Computed values

Crystal	System	Theory	Remark	Result
amorphous SiO2 surface with an OH density of 4.1 nm⁻²	reaction O-H* + RuCp2 → O-Ru(C5H5)* + CpH (RuCp2 = bis(cyclopentadienyl)ruthenium) at a full inhibitor layer of bis(dimethylamino)dimethylsilane (bound by SiMe2(NMe2)2 + H* → SiC4H12N* + C2H7N; 2.1 per nm²), less one molecule per cell,, A = 1.45 nm² per cell	r²SCAN+rVV10	not checked against measurements; one patch of a glass that a learned potential made; the reference layer relaxed to a lower form; the slab has a lower form	energy of the transition state with respect to the separated reactants 1.63 eV; activation energy from the adsorbed state 2.32 eV; ETS(inhibited) − ETS(uninhibited), each at its best site 1.05 eV; reaction energy to the adsorbed products, relative to the separated reactants 0.81 eV; ΔE, separated reactants → separated products 2.06 eV
bare Ru(0001) slab	reaction [C6H17N2Si]* + MoO2Cl2 → Cl* + [C6H17N2Si]MoO2Cl* at a full inhibitor layer of bis(dimethylamino)dimethylsilane (bound by SiMe2(NMe2)2 → SiC6H17N2* + ½ H2; 1.9 per nm²), A = 1.57 nm² per cell	optB88-vdW//r²SCAN+rVV10	not checked against measurements; from a constrained structure, not a true saddle	energy of the transition state with respect to the separated reactants 0.07 eV
amorphous Al2O3	reaction Al-O + H2 → Al-H + H-O of one molecule with one Al-O bond, mean over 3 typical bonds	r²SCAN+rVV10	barely checked against measurements; a learned potential made the glass; probably about 0.2 eV too low, to judge by coupled cluster on molecules; the search is unsure in glasses with a metal; many such bonds gave no path; at some sites the attacked bond doesn't fully break; at some sites a higher saddle may lie on the way	E(TS) − E(free molecule) − E(empty glass) 2.72 eV
TiN(100) (clean surface)	reaction [C2H2N3]* + MoO2Cl2 → Cl* + [C2H2N3]MoO2Cl* at a full inhibitor layer of 1,2,4-triazole (bound by triazole → C2H2N3* + ½ H2; 5.6 per nm²), A = 1.78 nm² per cell	r²SCAN+rVV10	not checked against measurements; from a constrained structure, not a true saddle	energy of the transition state with respect to the separated reactants 3.49 eV; activation energy from the adsorbed state 4.48 eV
amorphous Si3N4 with 4.3 NH2 and 4.3 NH per nm²	reaction N-H* + MoO2(acac)2 → N-MoO2(acac)* + Hacac (MoO2(acac)2 = bis(acetylacetonato)dioxomolybdenum) at a full inhibitor layer of acetylacetone (enol) (bound by Hacac + NH2* → C5H7O2* + NH3; 3.4 per nm²), less one molecule per cell,, 1.16 nm² cell	optB88-vdW//r²SCAN+rVV10	not checked against measurements; its edge-sharing tetrahedra may be unusually reactive; one patch of a glass that a learned potential made; the slab has a lower form	energy of the transition state with respect to the separated reactants 0.73 eV; ETS(inhibited) − ETS(uninhibited), each at its best site 1.38 eV; reaction energy to the adsorbed products, relative to the separated reactants -0.25 eV; ΔE, separated reactants → separated products 0.22 eV
amorphous TiO2 surface with an OH density of 4.1 nm⁻²	reaction O-H* + MoO2Cl2 → O-MoO2Cl* + HCl at a full inhibitor layer of ethanol (bound by EtOH + OH* → C2H5O* + H2O; 4.1 per nm²), less one molecule per cell,, A = 1.46 nm² per cell	ωB97M-V//r²SCAN+rVV10	not checked against measurements; from a constrained structure, not a true saddle; one patch of a glass that a learned potential made; the products lie above the transition state	energy of the transition state with respect to the separated reactants -0.21 eV; ETS(inhibited) − ETS(uninhibited), each at its best site 0.57 eV
amorphous HfO2 surface with an OH density of 6.7 nm⁻²	reaction O-[C4H12NSi]* + HfCp2Cl2 → O-Hf(C5H5)2Cl* + [C4H12NSi]Cl (HfCp2Cl2 = dichlorobis(cyclopentadienyl)hafnium) at a full inhibitor layer of bis(dimethylamino)dimethylsilane (bound by SiMe2(NMe2)2 + H* → SiC4H12N* + C2H7N; 1.7 per nm²), less one molecule per cell,, A = 1.19 nm² per cell	rev-vdW-DF2//r²SCAN+rVV10	not checked against measurements; an unconfirmed saddle; one patch of a glass that a learned potential made	energy of the transition state with respect to the separated reactants 1.38 eV; activation energy from the adsorbed state 2.56 eV
amorphous MoO3 with 4.1 OH per nm² (a model of molybdenum's native oxide)	reaction OH* + Hacac → acac* + H2O (Hacac = acetylacetone (enol)), 1.46 nm² cell	r²SCAN+rVV10	this method missed its lab check on barriers; one patch of a glass that a learned potential made	energy of the transition state with respect to the separated reactants -0.54 eV
bare Cu(111) slab	reaction Hf(NMe2)4 → C8H23HfN4* + H* (by C-H scission; Hf(NMe2)4 = tetrakis(dimethylamido)hafnium) at a full inhibitor layer of methanethiol (bound by MeSH → CH3S* + ½ H2; 6.1 per nm²), A = 1.48 nm² per cell	rev-vdW-DF2//r²SCAN+rVV10	not checked against measurements; an unconfirmed saddle; the inhibitors move aside, over an unknown barrier	energy of the transition state with respect to the separated reactants 1.36 eV; activation energy from the adsorbed state 1.96 eV
bare W(110)	reaction Mo(NtBu)2(NMe2)2 → Mo(NtBu)2(NMe2)* + NMe2* (Mo(NtBu)2(NMe2)2 = bis(tert-butylimido)bis(dimethylamido)molybdenum) at a full inhibitor layer of ethanol (bound by EtOH → C2H5O* + ½ H2; 6.7 per nm²), less one molecule per cell,, 1.48 nm² cell	r²SCAN+rVV10	not checked against measurements; its electronic state is in doubt; the reference layer relaxed to a lower form	energy of the transition state with respect to the separated reactants 2.05 eV; activation energy from the adsorbed state 2.91 eV; ETS(inhibited) − ETS(uninhibited), each at its best site 7.49 eV
Si(111), with one H on each top Si atom	etch step Cl(g) → Cl (on the site's own Si), with the surface's Si-Si (the named bond) parted (the first reaction of Cl• near the Si-Si back bond of (*Si)2SiCl2; once the site has reacted with 1 HCl), 1.15 nm² cell	RPBE//r²SCAN+rVV10	r2SCAN+rVV10 missed its lab check on barriers; a barrierless path may exist; another bond may react more easily; its electronic state is in doubt; semilocal DFT tends to lower or remove radicals' barriers; the etchant has already bound at the start; the path was followed in a higher electronic state; the saddle may be that of another motion; without the halogen atom's spin-orbit coupling	ETS − E_separated reactants -0.75 eV
non-crystalline silicon oxycarbide containing 9 atom % C but no H (simulation cell Si42C10O64)	reaction Si-O + HCl → Si-Cl + H-O of one molecule with one Si-O bond, attack at the Si of one SiO3C1 unit, 1.66 Å bond taken as typical, leaving O shared by 2 Si with a bridging angle of 129°	r²SCAN on r²SCAN+rVV10 geometries	barely checked against measurements; the glass is a bond-switching model; probably about 0.2 eV too low, to judge by coupled cluster on molecules	E(TS) − E(free molecule) − E(empty glass) 2.07 eV; activation energy relative to the molecule's lowest-energy state next to the bond 2.22 eV
bare Mo(110) slab	reaction [C4H9O3P]H* + Mo(NtBu)2(NMe2)2 → [C4H9O3P]Mo(NtBu)2(NMe2)* + HNMe2 (Mo(NtBu)2(NMe2)2 = bis(tert-butylimido)bis(dimethylamido)molybdenum) at a full inhibitor layer of butylphosphonic acid (bound by BuPO3H2 → PC4H10O3* + ½ H2; 5.9 per nm²), A = 1.54 nm² per cell	r²SCAN+rVV10	not checked against measurements; from a constrained structure, not a true saddle	energy of the transition state with respect to the separated reactants 5.84 eV; activation energy from the adsorbed state 6.46 eV